## (CH3)3CNH2 adsorbed on Pt(111)
detailed balance with unit sticking on rev-vdW-DF2 results
remark: this method missed its lab check on binding energies
base-10 logarithm of the desorption rate constant in s⁻¹ at 200 °C: 1.5
base-10 logarithm of the desorption rate constant in s⁻¹ at 300 °C: 4.2
base-10 logarithm of the desorption rate constant in s⁻¹ at 400 °C: 6.1

## wurtzite ZnO (P63mc), magnesium interstitial (Mg(i)), charge +2, no free-carrier scattering, 1e20 defects/cm³
HSE06 (partly with r2SCAN force constants) + T-matrix and Boltzmann transport results
remark: the same calculation in r2SCAN missed its lab check on dopants that give free carriers; the defect's scattering is probably a little low; the longest shear waves are probably too slow; rough, as an atom is too loosely held to be harmonic
average phonon-defect scattering rate at 0.5 THz: 43 ns⁻¹
average phonon-defect scattering rate at 1 THz: 6.4 ns⁻¹

## F2 adsorbed on bare Pd(111), coverage 0.95 per nm², reacted: split into 2 × F (on Pd), 1 F-F bond opened
vdW-DF2 results
d_min(F_ads-Pd_surf): 2.29 Å

## self-supporting (101)-cut sheet of tetragonal anatase (I41/amd) TiO2 made up of 6 layers of cations, 2×1 cell, bare, doped with 1 Si for Ti per 39 Å² cell, dopants in the second cation layer
one-shot HSE06 on r2SCAN+rVV10 orbitals and geometries results
remark: the same calculation in r2SCAN+rVV10 missed its lab check
segregation energy relative to the film center (negative = favorable): -0.081 eV per Si

## m-ZrO2, chlorine on the oxygen site (Cl(O)), on the O site with 3 Zr neighbours at a mean 2.09 Å, net spin 0 μB at charge +3 and 1 μB at charge +2, in a metastable form at charge +2
HISS results
remark: it has rearranged away from the named sites; the same atoms are lower as another defect; one charge is never the lowest (negative U); one vibration describes it poorly; from an extrapolated curve; such barriers missed their lab check, and real ones can be far lower
classical barrier for electron capture at charge state +3 (configuration-coordinate diagram): 0.14 eV
Marcus electron-capture barrier, q = +3: 0.15 eV

## the reaction Rh(CH2CHCH2)3* → Rh(CH2CHCH2)2* + CH2CHCH2* on Rh(111) precovered with 3.2 CH2CHCH2 per nm², 1.57 nm² cell
r2SCAN+rVV10//rev-vdW-DF2 results
remark: the same calculation in rev-vdW-DF2 missed its lab check on clean surfaces' barriers; only an estimate, as no saddle converged; the slab's lower magnetic state isn't used
activation energy from the adsorbed reactant: 0.73 eV
transition-state energy referenced to the vapour-phase reactant: 0.21 eV

## amorphous SiO2 surface with a coverage of 4.1 OH/nm², etch step (*O)2SiF2 + ClF3(g) → (*O)SiF3 + *OClF2 (ClF3 breaking the Si-O back bond; once the site has reacted with 1 HF), at the Si that starts bonded to F at 1.57, F at 1.58, O at 1.60 and O at 1.61 Å, whose 1.61 Å bond breaks, 1.45 nm² cell
r2SCAN+rVV10 results
remark: this method missed its lab check on barriers; a higher saddle may lie on the way; a lower path may exist; one patch of a glass that a learned potential made; one site of one small amorphous model; the surface is metastable, as it has a lower form
E(TS) − E(adsorbed reactants): 0.64 eV
energy of the transition state with respect to the infinitely separated reactants: -0.10 eV
back-reaction barrier: 0.61 eV
largest energy rise from any state to a later one on the reaction profile (overall barrier): 0.64 eV

## (111) face of bare nickel, ordered monolayer of the thiol C12H10S (R-SH → RS* + ½ H2, R = biphenyl-4-yl), 3.85 molecules per nm², 2 per cell
rev-vdW-DF2 results
remark: not checked against measurements; uncertain by about 0.2 μB
change in slab spin moment due to the molecular overlayer (ferromagnetic state): -0.5 μB per molecule

## non-crystalline In-Ga oxide of metal composition In:Ga = 3:1, Ga atom (with a share of the trapped electrons; neighbours O at 1.90, 1.91 and 1.98 Å; nearest metal Ga at 2.70 Å; 3.89 Å from the defect) at interstitial H (charge -1; as a hydroxyl; nearest metals In at 2.6 Å, In at 2.6 Å, In at 2.7 Å, In at 2.7 Å and In at 3.1 Å)
r2SCAN ΔSCF results
remark: not checked against measurements; a learned potential made the glass; metals trap two of the electrons, and in HSE06 such forms are almost never as stable as charge +1; includes a lasting rearrangement of the glass; without the cell's charged background, about 0.2 eV higher per unit of positive charge
core-electron binding energy shift ΔCEBE of Ga 2p from the Ga mean in the defect-free film: -0.39 eV

## a-HfO2 with F coverage of 6.7 nm⁻², surface Hf atom (bonded to 2 O and 5 F; 1.9 Å below the adsorbate-free surface's top heavy atom) beside intact adsorbed HfCl4, coverage 0.84 per nm²
HSE06 ΔSCF on r2SCAN+rVV10 geometries results
remark: its lab check passed, but had no case like this; one small patch, and a learned potential made the glass; the surface is metastable, as it has a lower form; its calibration, in a metal, may not carry over; a bond of the surface opens; less sure for a transition metal in a compound
Hf 4f7/2 binding energy (referenced to the vacuum level of the adsorbate-free surface, calibrated to one measured line): 23.59 eV

## ZrSi2 (Cmcm), S trapped at a vacancy of Si, the lowest of the inequivalent Si sites, S next to 8 Si and 4 Zr, including the vacancy's formation, S taken from S2 gas, removed Si referred to the pure element
RPBE on rescaled r2SCAN geometries results
remark: not checked against measurements
solution energy without ZPE correction: 0.15 eV
solution energy E_sol with r²SCAN ZPE: 0.17 eV

## non-crystalline Ga-Zn oxide of metal composition Ga:Zn = 1:1, Ga atom (bonded to 4 O; 3.85 Å from the defect) at interstitial H (charge -1; as a hydroxyl; nearest metals Zn at 2.5 Å, Zn at 2.6 Å, Zn at 3.0 Å, Ga at 3.0 Å and Zn at 3.2 Å)
LAK on r2SCAN geometries results
remark: such values missed their lab check; a learned potential made the glass; metals trap two of the electrons
C_Q(⁷¹Ga): 6.4 MHz

## w-AlN(0001) parallel-plate capacitor (WSi2(110) plates, shorted, V = 0), 8 cation planes thick, tetragonal WSi2 strained to fit the film, abrupt single-domain model, polarized from bottom to top, with one N moved from the film's outermost layer into the electrode at the top interface, one per 75 Å², neutral cell
RPBE on r2SCAN+rVV10 geometries results
remark: not checked against measurements; an electrode reconstructed
energy to remove that N from the film and insert it into the electrode: 4.30 eV

## elementary step Co(CO)3(NO)* ⟶ Co(CO)2(NO)* + CO* on CoSi2(111) (Si termination) precovered with 2.7 N(CH3)2/nm², 1.12 nm² cell
harmonic transition-state theory on r2SCAN+rVV10//rev-vdW-DF2 results
remark: the same calculation in rev-vdW-DF2 missed its lab check on clean surfaces' barriers; DFT didn't follow the whole path; may be too fast, as any rise to the separated fragments isn't counted
lg(k_fwd/s⁻¹) at 200 °C: 7.2
lg(k_fwd/s⁻¹) at 300 °C: 7.8
lg(k_fwd/s⁻¹) at 400 °C: 8.2

## amorphous Ga-Zn oxide (Ga:Zn = 5:1), Ga atom (bonded to 4 O; to 5 O without the defect; 2.41 Å from the defect) at an O vacancy (charge +2; the missing O was bonded to 3 Ga; nearest metals Ga at 2.2 Å, Ga at 2.4 Å, Ga at 2.5 Å, Ga at 2.5 Å and Ga at 2.8 Å)
r²SCAN results
remark: not checked against measurements; a learned potential made the glass; includes a lasting rearrangement of the glass; without the cell's charged background, about 0.2 eV higher per unit of positive charge; with the core hole its sign may differ
Ga 1s binding energy shift without final-state effects, relative to the Ga average in the defect-free film: 0.16 eV
initial-state chemical shift of the Ga 1s XPS binding energy from the same atom's defect-free value: 0.04 eV

## gaseous Ga(OH)2, name: dihydroxogallium
binary-encounter-Bethe (BEB) theory on G0W0 levels//ωB97X-D3(BJ) results
remark: this method missed its lab check
peak value of the total electron ionisation cross-section Q_ion: 7.32 Å²

## amorphous Zn2SiO4, reaction Zn-O + HCl → Zn-Cl + H-O of one molecule with one Zn-O bond, at one 2 Å bond picked as typical, with the attacked Zn bonded to 5 O, and the leaving O to 4 Zn at angles of 87°, 119° and 126° to the bond
PBE0-D3(BJ) on r2SCAN+rVV10 geometries results
remark: the same calculation in r2SCAN+rVV10 missed its lab check on reaction energies; a learned potential made the glass; other bonds change too; the search is unsure in glasses with a metal; the molecule falls apart with no barrier; includes a lasting rearrangement of the glass
Δ_rE relative to the infinitely separated molecule and glass, negative if exoergic: 0.27 eV

## 3C-SiC (F-43m), Sc on Si's site, net spin 1 μB at charge 0 and 0 μB at charge -1
HSE results
mass-weighted structural difference ΔQ = (Σ m_i ΔR_i²)^½ between charge states 0 and -1: 1.18 amu^½ Å
maximum atomic displacement between charge states 0 and -1: 0.16 Å

## CH3CH(CH3)NCHCH3 adsorbed on Al/Cu-terminated η2-CuAl (001) (b < c < a axis convention)
r2SCAN+rVV10//rev-vdW-DF2 results
remark: the same calculation in rev-vdW-DF2 missed its lab check
E_ads (negative if bound): -1.73 eV
formation energy referenced to gas-phase CH4, NH3 and H2: 3.39 eV

## Ga substituting for one Si atom at a depth of 2.1 Å in Sc-terminated ScSi(010), axes c < a < b
RPBE on rescaled rev-vdW-DF2 geometries results
remark: the same calculation in rev-vdW-DF2 missed its lab check on pure metals; run without spin, though it may be magnetic
ΔE for host + GaH3(g) → host with Ga in place of one Si + 3/2 H2(g) + Si(s): -0.85 eV
ΔE_seg (this site minus the equivalent site at 5.4 Å depth): -0.09 eV

## Al(C2H5)F2 adsorbed on the ZrAl3(110) surface, D0₂₃ structure, Al-terminated
rev-vdW-DF2 results
remark: this method missed its lab check
E_ads (negative if bound): -2.07 eV
ΔE_f [Al(s), CH4(g), HF(g), H2(g) reference]: -3.33 eV

## amorphous In-Ga-Zn oxide (In:Ga:Zn = 3:2:1), In atom (bonded to 5 O; to 6 O without the defect; 2.56 Å from the defect) at an O vacancy (charge 0; the missing O was bonded to 3 In and 1 Ga; nearest metals Ga at 1.6 Å, In at 2.0 Å, In at 2.6 Å, In at 2.6 Å and In at 3.6 Å)
HSE06 on r2SCAN geometries results
remark: such values missed their lab check, which had only other elements; a learned potential made the glass
C_Q (e²qQ/h) of ¹¹⁵In: 217 MHz

## bixbyite Y2O3, hafnium–nitrogen complex (Hf(Y)–N(O)), in its lowest form at each charge
HSE results
remark: not checked against measurements
P_min (q = 0), lowest principal value of the elastic dipole tensor P_ij (P > 0 for expansion): -6.8 eV
P_2 (q = 0), elastic dipole tensor eigenvalue with P_1 ≤ P_2 ≤ P_3 (positive for expansion): -6.1 eV
elastic dipole tensor, max. principal value (q = 0, > 0 for expansion): -2.7 eV

## prereaction complex for the ligand exchange Pt(CH3)2(CO)2(g) + AlH3(g) → PtH(CH3)(CO)2(g) + AlH2(CH3)(g), singlet
ωB97X-D3(BJ) results
entropy difference ΔS vs. free reactants (298 K, 1 bar): -144.5 J/(mol K)
length of the additional Pt-Al bond between the two reactants: 2.64 Å
Pt-Al Mayer bond order (extra bond between the reactants): 0.43
Hirshfeld group charge Q of the atoms originating from the first reactant: 0.30 e